First-principles data

formula  system  functional  remark  E$_{TS}$ − E(gas-phase reactant) [eV]
cleavage of CH$_{3}$CH$_{2}$I* into CH$_{2}$CH$_{2}$I* and H* on the (0001) face of ruthenium predosed with 1.9 chd per square nanometre  1.59 nm² cell, chd: 1,3-cyclohexadiene  r2SCAN+rVV10//rev-vdW-DF2  the same calculation in rev-vdW-DF2 missed its lab check on clean surfaces' barriers; any barrier to entering the layer is left out; only an estimate, as no saddle converged; a reactant or product has no intact minimum; further bonds break past the saddle  -0.35